Calculated properties

Task: estimate the DFT-r2SCAN result for WReO6H (Pm, #6).
Answer: D_calc 7.16 g/cm^3, formation energy ΔEcp relative to the most competing phases 37 meV per atom, cohesion energy 5.71 eV atom⁻¹ and electronic density of states at the Fermi level N(EF) 0.23 per eV per atom

Q: What does r2SCAN+rVV10 give for Ba2GdCl7 (P21/c)?
A: The D_calc is 4.07 g/cm^3, the formation energy ΔEcp relative to the most competing phases is -3 meV per atom and the cohesion energy is 4.70 eV atom⁻¹.

Q: What does r2SCAN+rVV10 give for rubidium iodide (P6_3/mmc, #194)?
A: The D_calc is 3.62 g/cm^3 and the cohesion energy is 2.83 eV atom⁻¹.
In the lab, RbI (Fm-3m) shows a cohesive energy of 124.6 kcal/mol. In the lab, RbI (NaCl type, Fm-3m) shows a density of 3.55 g/cm³.

Task: estimate the DFT-PBE result for ThAgTl (P63mc).
Answer: D_calc 11.54 g/cm^3, cohesion energy 3.77 eV atom⁻¹ and electronic density of states at the Fermi level N(EF) 0.45 per eV per atom